DFT results

| Crystal | System | Functional | Remark | Result |
|---|---|---|---|---|
| bare Si(001)-(2×1) surface, biaxial strain −1.5% | reaction SiHCl3(g) → SiHCl2* + Cl* (dissociative adsorption; the two halves go to the two atoms of one dimer) at whichever two nearby dimer atoms give the lowest path (bare Si and bare Si), surface cell area 2.29 nm² | rev-vdW-DF2//r2SCAN+rVV10 | not checked against measurements | adsorption energy before reaction, E(adsorbed) − E(separated) -0.40 eV; energy of reaction, from isolated reactants to product -2.27 eV |
| hydroxylated (101) surface of α-cristobalite SiO₂, 4.9 OH nm⁻², all single silanols | reaction O-Si(nPr)(OMe)2* + H2O → O-Si(nPr)(OH)(OMe)* + MeOH (co-reactant's ligand exchange; following O-H* + Si(nPr)(OMe)3 → O-Si(nPr)(OMe)2* + MeOH; the grafted Si is bonded to one O of the surface), surface cell area 1.63 nm² | r2SCAN+rVV10 | not checked against measurements | adsorption energy before reaction, E(adsorbed) − E(separated) -0.75 eV; reaction energy after desorption of the gaseous product, relative to the separated reactants 0.13 eV; energy of the separated products relative to the separated reactants, at the best site found -0.04 eV; E_rxn with the gaseous product still adsorbed, relative to the separated reactants -0.50 eV; desorption energy of the gaseous product 0.63 eV |